Simulation summary

Task: estimate the r2SCAN+U result for Li₂Fe₂(SO₄)₂F₃ in #1 (remark: the magnetic order is undecided).
Answer: site magnetic moment (max.) 3.99 μB, magnetic polarization J 0.06 T and energetic preference for ferromagnetism over the lowest-lying alternative ordering -37.2 meV per magnetic atom

Q: What does DFT (r2SCAN) give for Li₂VBeH₆ in #4?
A: The site magnetic moment (max.) is 1.65 μB, the magnetic polarization J is 0.00 T and the energetic preference for ferromagnetism over the lowest-lying alternative ordering is -105.9 meV per magnetic atom.